DFT results

Within HSE, triclinic BaCrF<sub>8</sub>Sr<sub>2</sub> (P-1) is found to have a largest single-site spin moment (m<sub>max</sub>) of 3.291 Bohr magnetons. Within HSE, the tetragonal SbSc<sub>2</sub>Te(110) surface (P4/mmm) (11.6 Å film) (remark: doubtful: it includes the strain energy of another functional's geometry) is found to have a surface energy of 0.43 J m-2. tetragonal RhTa<sub>8</sub> (I4/mmm) was studied in GGA-PBEsol, where its elastic stiffness coefficient c<sub>33</sub> equals 299.2 GPa, its elastic stiffness coefficient c<sub>44</sub> equals 75.78 GPa, its ν<sub>H</sub> equals 0.344, its polycrystalline longitudinal sound velocity equals 4.393 km/s, its polycrystalline shear wave velocity equals 2.144 km/s and its Debye characteristic temperature from elastic data equals 278.3 K. Within DFT-LDA, Hf2ZrNbS8 (P3m1) is found to have a near-Fermi-level density of states (DOS, window half-width ≈ 0.4 eV) of 0.235 states/eV per atom. the monoclinic Nb<sub>2</sub>O<sub>6</sub>Y(010) surface (C2/m) (7.6 Å film) was studied in GGA-PBEsol, where its EA equals 3.45 eV. Within SG4, the tetragonal PdTa<sub>5</sub>W<sub>4</sub>(110) surface (P4/mmm) (9.1 Å film) is found to have a near-Fermi-level density of states (DOS, window half-width ≈ 0.2 eV) of 0.776 states/eV per atom. A neutral N vacancy (next to 6 W) in W3Cr2N5 (P-6m2) (40-atom cell) was studied in GGA-PBEsol, where its near-Fermi-level density of states (DOS, window half-width ≈ 0.4 eV) equals 0.620 states/eV per atom. Within DFT-LDA, monoclinic GePdS<sub>2</sub>Te (C2/m) (remark: doubtful: it includes the strain energy of another functional's geometry) is found to have a ΔH<sub>f</sub> of -0.32 eV per atom. Within HSE, a neutral Zn<sub>i</sub> center in orthorhombic BaGaZn (Pnma) (24-atom cell, from the pure elements) (remark: doubtful: it includes the strain energy of another functional's geometry) is found to have a formation energy of 1.11 eV. Within r²SCAN, triclinic AlGa<sub>2</sub>InP<sub>4</sub> (P1) is found to have a lattice parameter a of 3.939 Å, a b of 6.822 Å and a c-axis length of 6.835 Å. Within mBEEF, rhombohedral CoF<sub>6</sub>Li<sub>2</sub>Mg (R3) is found to have a largest single-site spin moment (m<sub>max</sub>) of 2.740 Bohr magnetons. the monoclinic FeNiSe<sub>4</sub>(001) surface (P2<sub>1</sub>/c) (11.5 Å film) was studied in HSE, where its net magnetization equals 0.33 μ_B/atom.